DFT results

1. Ru growth on the Ru(101̄5) surface by thermal ALD with Ru(acac)3/O₃/H₂ cycles, doses: 10 Pa for 2 s then 100 Pa for 10 s then 100 Pa for 10 s, with 5 s purges, acac: acetylacetonate: a mean-field microkinetic model on RPBE//rev-vdW-DF2 (worse than guessing on published processes) (remark: this model missed its lab check; every site acts as a step edge in the model; the precursor already loosens a ligand as it lands; the model has no sink for the precursor's carbon, so any that stays limits growth; no growth of Ru; that may be false, as this functional puts deposition too far uphill) net growth per cycle (GPC) of Ru at 100 °C 0.00 atoms/nm²
2. HCHO adsorbed on amorphous HfO2 with 6.7 OH per nm², coverage 0.84 per nm², reacted: CH3O2 (with OH from the surface, on Hf): r2SCAN+rVV10 (remark: not checked against measurements; one small patch, and a learned potential made the glass; other products may be lower) E_ads for reactive adsorption from the gas phase (negative if exothermic) -1.12 eV
3. CH₃CH(CH₃)NCCHN/CoAl(110) with mixed Al/Co termination: RPBE//rev-vdW-DF2 (remark: the same calculation in rev-vdW-DF2 missed its lab check) formation energy E_f with respect to gaseous CH₄, NH₃ and H₂ 6.75 eV
4. Ti_S (inner site) in free-standing monolayer TiS₃: rev-vdW-DF2 (remark: a carrier spreads over the cell; such values missed their lab check) (2+/+) level relative to the valence band maximum -0.47 eV, (2+/+) level's depth below the conduction band minimum 0.77 eV, position of the +2/+1 defect transition level relative to E_vac -6.05 eV
5. wurtzite AlN with 4.17% B on the cation sublattice, (0001) film, ε_xx = ε_yy = -1%, single SQS cell (Al₄₆B₂N₄₈): DFT (PBEsol) (remark: not checked against measurements) unit-cell parameter a 3.060 angstrom, lattice constant c 4.978 angstrom
6. Y₃Al₅O₁₂ garnet, Zn_Al center, Wyckoff position 24d, coordinated by 4 O at an average distance of 1.77 Å: r2SCAN with HSE06 band edges + a polaron self-interaction correction (remark: may be too deep; the host's gap may be too narrow; the carriers probably lie mostly on the host's atoms; this method missed its lab check) acceptor ionization energy (0/−) 1.48 eV, (0/−) level's depth below the conduction band minimum 4.78 eV
7. tetragonal Mo1 Si2 [No. 139], randomly distributed substitutional Mo on Si sites, concentration 5% on the silicon sublattice, 3.2 per 100 sites overall: DFT (PBEsol) typical Mo–Mo nearest-neighbor distance 3.10 angstrom, typical d_NN(Mo→Si) 2.58 angstrom, typical Si–Si nearest-neighbor distance 2.59 angstrom
8. ZnEt2 adsorbed on Ge(100)-(2×1), with one H on each dimer atom, coverage 0.78 per nm², reacted: split into ZnC2H5 (on Ge) and C2H5 (on Ge), 1 Zn-C bond opened: RPBE-D3//r2SCAN+rVV10 (remark: not checked against measurements; other products may be lower) E_ads for reactive adsorption from the gas phase (negative if exothermic) -0.74 eV
9. gas-phase elimination of atomic iodine from ZrI₂⁺ yielding ZrI⁺: ωB97M-V//ωB97X-D3(BJ) (remark: not checked against measurements) dissociation energy D_0 3.18 eV
10. gas-phase dissociative ionization e⁻ + Ta(CH2Ph)Cl4 → TaCl4 + CH2Ph⁺ + 2 e⁻: B2GP-PLYP-D3(BJ)//ωB97X-D3(BJ) (remark: not checked against measurements) thermodynamic threshold energy at 0 K 9.40 eV
11. unimolecular gas-phase decomposition of ZnCl(O₂CH) to ZnCl + O₂CH: ωB97M-V//ωB97X-D3(BJ) (remark: not checked against measurements) bond dissociation energy (BDE) at 0 K 4.46 eV
12. clean Cu(111), Zr atom (bonded to 4 I, and to 3 Cu of the surface) of intact adsorbed ZrI4, areal coverage of 1.14 per square nanometer: r2SCAN ΔSCF on r2SCAN+rVV10 geometries (remark: its lab check passed, but had no case like this; its calibration, in a metal, may not carry over; less sure for a transition metal in a compound) binding energy of the Zr 3d5/2 photoemission line (zero at the Fermi level, calibrated using one measured line) 180.24 eV
13. ion-pair process e⁻ + Co(SiH₃)(CO) → [Co(SiH₃)]⁻ + [CO]⁺ + e⁻ (gas phase): ωB97M-V//ωB97X-D3(BJ) (remark: not checked against measurements; the double hybrid and the other functionals disagree; a ground state's spin is unsure) thermodynamic threshold energy at 0 K 14.60 eV
14. one N atom replacing one O atom in amorphous In-Ga-Zn oxide (In:Ga:Zn atomic ratio 3:2:1), charge -1, as a nitride ion, with N bonded to Ga at 1.90 Å, Zn at 1.95 Å, In at 2.19 Å, In at 2.26 Å: r2SCAN meta-GGA (remark: a learned potential made the glass) highest harmonic wavenumber of the defect with the host atoms frozen 637 cm⁻¹, Bader charge on that N atom -1.55 e
15. bcc Mo Σ13 (431)[1̄11] symmetric tilt grain boundary containing Mg, area per solute atom of 1.01 nm²: RPBE (remark: only its sign in r2SCAN was checked against measurements) Rice-Wang embrittlement energy per solute atom, signed negative for embrittlers and positive for cohesion enhancers, solute not redistributed after cleavage -0.81 eV
16. gas-phase reaction MoOF4 + Si(OOH)(OSiH3)3 → Mo(OOSi(OSiH3)3)(OH)F4, second reactant: a molecular model of a hydroperoxide; surface modeled: silica: PW6B95-D3(BJ)//ωB97X-D3(BJ) (remark: not checked against measurements; another of the model's groups binds in the highest saddle, which may lie too low) H(TS) − H(separated reactants) at 298 K on the singlet (S = 0) surface 71.8 kJ mol⁻¹
17. the gas-phase dissociation SnCl3(NMe2) → SnCl3 + NMe2: r2SCAN-D4//ωB97X-D3(BJ) (remark: not checked against measurements) bond dissociation energy (BDE) at 0 K 2.17 eV
18. amorphous indium gallium zinc oxide with an atomic ratio of In:Ga:Zn = 4:1:1, O atom (bonded to 3 In at 2.00 to 2.19 Å), non-defective cell, melt-quench realization 3: LAK on r2SCAN geometries (remark: such values missed their lab check; a learned potential made the glass) NQCC C_Q for ¹⁷O 4.37 MHz
19. reaction of GeH₄ with CH₃OH to form GeH₃OCH₃ and H₂ in the gas phase: transition-state theory with Eckart tunneling on ωB97M-V//ωB97X-D3(BJ) (remark: this method missed its lab check on rates) decadic logarithm of the fraction of reactive collisions in the infinite-pressure limit at 100 °C -27.5, decadic logarithm of the fraction of reactive collisions in the infinite-pressure limit at 200 °C -22.5, decadic logarithm of the fraction of reactive collisions in the infinite-pressure limit at 300 °C -19.2, decadic logarithm of the fraction of reactive collisions in the infinite-pressure limit at 400 °C -16.8
20. H atom transfer from adsorbed CH₃O to the Si-terminated Mo₃Si(110) surface, leaving HCHO*: rev-vdW-DF2 (remark: not checked against measurements) reaction energy with each species adsorbed separately 0.74 eV
21. orthorhombic Al3 La5 Ni2 [No. 63], relaxed using the r2SCAN functional, b the shortest axis and a the longest: PBEsol + Boltzmann transport with a constant mean free path (remark: not checked against measurements) orbital contribution to the transverse MR ratio (3-axis avg., B·λ = 100 T·nm) 4.9 %, orbital contribution to the transverse MR ratio (3-axis avg., B·λ = 1000 T·nm) 86 %, longitudinal orbital MR ratio [ρ(B) − ρ(0)]/ρ(0) at Bℓ = 100 T nm, three-axis mean 2.4 %, longitudinal orbital MR ratio [ρ(B) − ρ(0)]/ρ(0) at Bℓ = 1000 T nm, three-axis mean 34 %
22. amorphous indium gallium zinc oxide with an atomic ratio of In:Ga:Zn = 2:2:1, O atom (bonded to 2 Ga and 1 Zn; 2.74 Å from the defect) at interstitial H (charge -1; as H on metal; nearest metals Zn at 1.6 Å, In at 1.9 Å, In at 3.0 Å, Zn at 3.3 Å and Zn at 3.3 Å): LAK on r2SCAN geometries (remark: such values missed their lab check; a learned potential made the glass; usually not the lowest form at this charge; includes a lasting rearrangement of the glass) NQCC C_Q for ¹⁷O 5.21 MHz
23. Ru(C₂H₅)Cl(CO)₃* dissociation to RuCl(CO)₃* + C₂H₅* on RuAl(100)-Al: rev-vdW-DF2 (remark: this method missed its lab check) activation energy from the adsorbed reactant 0.65 eV
24. amorphous indium gallium zinc oxide with an atomic ratio of In:Ga:Zn = 3:1:1, O atom (bonded to 1 In and 2 Ga; 3.30 Å from the defect) at an O vacancy (charge 0; the missing O was bonded to 3 In and 1 Ga; nearest metals Ga at 1.6 Å, In at 1.8 Å, In at 2.4 Å, In at 2.7 Å and In at 3.4 Å): LAK on r2SCAN geometries (remark: such values missed their lab check; a learned potential made the glass) NQCC C_Q for ¹⁷O 5.20 MHz